r2SCAN predicts that the (100) face of triclinic Ag4Al5 in P-1 (16.1 Å thick) has a density of states within about 0.2 eV of the Fermi level of 0.284 states/eV per atom.
r2SCAN predicts that the (010) surface of Ti3MoCo2Si3 in Amm2 (21.5 Å film) has a density of states within about 0.2 eV of the Fermi level of 0.630 states/eV per atom.
rev-vdW-DF2 gives orthorhombic HfPt3Pd4 in Immm a density of states within about 0.2 eV of the Fermi level of 0.892 states/eV per atom.
PBEsol predicts that the (11-20) face of hexagonal Ti4SiC2S in P-6m2 (6.2 Å thick) has a density of states within about 0.2 eV of the Fermi level of 0.714 states/eV per atom.
LDA predicts that rhombohedral AuSn2Sb in R-3m has a density of states within about 0.2 eV of the Fermi level of 0.437 states/eV per atom and a mean Fermi velocity of 9.590 10⁵ m/s.
HSE06 predicts that orthorhombic Fe2CoNi3 in Cmmm has a density of states within about 0.2 eV of the Fermi level of 0.253 states/eV per atom, a spin polarisation near the Fermi level of -23.96 % and a largest spin moment on one atom of 3.324 μB.
PBEsol predicts that the (110) face of tetragonal YScAuAg in P4mm (4.9 Å thick) has a density of states within about 0.2 eV of the Fermi level of 0.922 states/eV per atom.
PBEsol gives a (110) film of Pt4Pd5Zn4 (about 14 Å thick (on the ordered crystal's own axes)) a density of states within about 0.2 eV of the Fermi level of 0.620 states/eV per atom.
optB88-vdW gives a (101) slab of HfPt2 (~13 Å thick ({301} of the parent tetragonal lattice)) a density of states within about 0.2 eV of the Fermi level of 0.454 states/eV per atom.
r2SCAN+SOC predicts that the (100) surface of Y2Pt2In in P4/mbm (11.5 Å film) (remark: doubtful) has a density of states within about 0.2 eV of the Fermi level of 0.552 states/eV per atom.
r2SCAN+SOC gives the (100) face of tetragonal YAuCuSi2 in I-4m2 (10.1 Å thick) a density of states within about 0.2 eV of the Fermi level of 0.361 states/eV per atom.
PBEsol gives the (100) face of tetragonal Sc2Zn in I4/mmm (6.5 Å thick) a density of states within about 0.2 eV of the Fermi level of 1.270 states/eV per atom.
PBEsol predicts that the (110) face of tetragonal AgSn4Se5 in I4/m (19.6 Å thick) has a density of states within about 0.2 eV of the Fermi level of 0.355 states/eV per atom.
PBEsol gives the (100) face of tetragonal Ta2Pt in I4/mcm (12.7 Å thick) a density of states within about 0.2 eV of the Fermi level of 0.967 states/eV per atom.
r2SCAN+SOC gives the (100) face of orthorhombic MgHf2In3 in Cmmm (6.2 Å thick) a density of states within about 0.2 eV of the Fermi level of 0.599 states/eV per atom.
BEEF-vdW predicts that the (10-10) surface of ZrCuAl in P-62m (22.7 Å film) has a density of states within about 0.2 eV of the Fermi level of 0.649 states/eV per atom.
TM gives TiPtAu in P4/nmm a density of states within about 0.2 eV of the Fermi level of 0.413 states/eV per atom.
LDA predicts that the (100) face of orthorhombic TaFeSi in Pnma (9.2 Å thick) (remark: doubtful: the result may owe much to the strain of another method's geometry) has a density of states within about 0.2 eV of the Fermi level of 0.899 states/eV per atom, a spin polarisation near the Fermi level of -13.85 % and a largest spin moment on one atom of 1.558 μB.
r2SCAN+D3(BJ) predicts that the (110) surface of Y6AsN2S2 in C2/m (5.3 Å film) has a density of states within about 0.2 eV of the Fermi level of 0.820 states/eV per atom.
WC gives DyNiIn2 in Cmcm a density of states within about 0.2 eV of the Fermi level of 4.678 states/eV per atom, a spin polarisation near the Fermi level of -89.63 % and a largest spin moment on one atom of 4.702 μB.
r2SCAN predicts that the (100) face of tetragonal Rh2AgGa2 in P4/mbm (3.5 Å thick) has a density of states within about 0.2 eV of the Fermi level of 0.405 states/eV per atom.
r2SCAN predicts that the (100) face of monoclinic SrY4Se5 in C2/m (11.8 Å thick) has a density of states within about 0.2 eV of the Fermi level of 0.409 states/eV per atom.
r2SCAN predicts that the (100) face of monoclinic HfNb2Sn in P2_1/m (8.5 Å thick) has a density of states within about 0.2 eV of the Fermi level of 0.845 states/eV per atom.
PBEsol gives the (100) face of orthorhombic WRuO4 in Cmmm (10.2 Å thick) a density of states within about 0.2 eV of the Fermi level of 0.596 states/eV per atom.
r2SCAN gives the (110) face of cubic SnAu in Pm-3m (7.4 Å thick) a density of states within about 0.2 eV of the Fermi level of 0.451 states/eV per atom.
PBEsol gives the (11-20) face of rhombohedral Au2GeSb in R-3m (7.9 Å thick) a density of states within about 0.2 eV of the Fermi level of 0.483 states/eV per atom.
AM05 predicts that the (11-20) face of trigonal Ag4CuIn in P3m1 (5.9 Å thick) (remark: doubtful) has a density of states within about 0.2 eV of the Fermi level of 0.374 states/eV per atom.
vdW-DF-cx predicts that the (11-20) surface of Sc4Ir2Si in R-3m (11.3 Å film) has a density of states within about 0.2 eV of the Fermi level of 0.649 states/eV per atom.
TASK predicts that the (111) face of Cu3Au-type ZrPt3 (6.9 Å thick) has a density of states within about 0.2 eV of the Fermi level of 0.587 states/eV per atom.
r2SCAN gives the (100) face of tetragonal CaCuSn in P4/nmm (8.9 Å thick) a density of states within about 0.2 eV of the Fermi level of 0.633 states/eV per atom.
r2SCAN+SOC predicts that the (10-11) face of trigonal Hf2Zr3N4 in P-3m1 (10.9 Å thick) has a density of states within about 0.2 eV of the Fermi level of 0.407 states/eV per atom.
HSEsol+SOC predicts that the (110) surface of TaCu2Zn3 in P4/mmm (6.0 Å film) has a density of states within about 0.2 eV of the Fermi level of 0.475 states/eV per atom.